Cu2NiAsS4 (I-42m), (100) surface plane, 7.8-Å-thick slab / vdW-DF-C09 / density of states within about 0.2 eV of the Fermi level: 0.557 states/eV per atom